Simulation summary

IrO$_3$(11$\bar{2}$0) slab (R$\bar{3}$c, no. 167), terminated by 3 O over 2 Ir by r²SCAN => work function 6.79 eV
LiDySn (P63mc), (10-10) surface, ending in Li2Sn2 over 2 Dy by r²SCAN => work function 3.92 eV
Nb$_3$Cr$_3$C(100) slab (Fd$\bar{3}$m, no. 227), terminated by 4 Nb over Nb by r²SCAN => work function 3.62 eV
CaNiZnSi$_2$(101) slab (I$\bar{4}$m2, no. 119), terminated by a half-occupied layer of Ca over Ni by r²SCAN => work function 2.82 eV